Computed values

Calculations on spinel MgGa2O4 with a calculation of effective masses (r2SCAN on HSE06's structure, without spin-orbit coupling) yield an effective hole mass mh* along the direction of smallest mass of 3.05 mₑ, a hole effective mass in the heaviest direction of 3.05 mₑ, a splitting between the top two valence bands at the VBM of 0.00 eV, a smallest vertical gap to the next band up among states near the conduction band edge of 2.80 eV and a smallest separation ΔE_min to the next band for near-edge hole states of 0.00 eV. With r2SCAN, we obtain for TlTaBr6 (C2/c) an optical dielectric constant of 5.00.